LaPd2As2 (space group P4/nmm) by r2SCAN meta-GGA → nearest-neighbour bond length d(Pd–As) 2.48 Å, nearest-neighbour bond length d(La–As) 3.33 Å
K2ScInI6 (space group R3) by r²SCAN+rVV10 → nearest-neighbour bond length d(Sc–I) 2.89 Å, nearest-neighbour bond length d(In–I) 3.30 Å, nearest-neighbour bond length d(K–I) 3.47 Å
C12H4CoS12 (space group P-1) by r²SCAN+rVV10 → nearest-neighbour bond length d(C–H) 1.08 Å, smallest carbon–carbon separation d_min 1.34 Å, nearest-neighbour bond length d(C–S) 1.71 Å, nearest-neighbour bond length d(Co–S) 2.20 Å
PuWO6 (space group R-3) by r2SCAN meta-GGA → nearest-neighbour bond length d(W–O) 1.91 Å, nearest-neighbour bond length d(Pu–O) 2.06 Å
HfRhPdPt (space group Pmmm) by r2SCAN meta-GGA → nearest-neighbour bond length d(Hf–Rh) 2.78 Å, nearest-neighbour bond length d(Pd–Pt) 2.78 Å
ScFeB4 (space group Pbam) by r2SCAN meta-GGA → smallest boron–boron separation d_min 1.68 Å, nearest-neighbour bond length d(Fe–B) 2.12 Å, nearest-neighbour bond length d(Sc–B) 2.47 Å
Cu2MnAlSe4 (space group I-4) by r2SCAN meta-GGA → nearest-neighbour bond length d(Al–Se) 2.40 Å, nearest-neighbour bond length d(Cu–Se) 2.41 Å, nearest-neighbour bond length d(Mn–Se) 2.49 Å
orthorhombic molybdenum nickel boride by r2SCAN meta-GGA → smallest boron–boron separation d_min 1.84 Å, nearest-neighbour bond length d(Ni–B) 2.08 Å, nearest-neighbour bond length d(Mo–B) 2.32 Å
YCu4Au (space group F-43m) by r2SCAN meta-GGA → smallest copper–copper separation d_min 2.48 Å, nearest-neighbour bond length d(Cu–Au) 2.93 Å, nearest-neighbour bond length d(Y–Cu) 2.93 Å
La2Ru4IrB4 (space group Fmmm) by r2SCAN meta-GGA → nearest-neighbour bond length d(Ru–B) 2.13 Å, nearest-neighbour bond length d(Ir–B) 2.23 Å, nearest-neighbour bond length d(La–Ru) 3.09 Å
Sc5Ru3 (space group P63/mcm) by r2SCAN meta-GGA → nearest-neighbour bond length d(Sc–Ru) 2.65 Å
Cd2(SeO4)(OH)2 (space group C2/c) by r2SCAN meta-GGA → nearest-neighbour bond length d(H–O) 0.97 Å, nearest-neighbour bond length d(Se–O) 1.64 Å, nearest-neighbour bond length d(Cd–O) 2.22 Å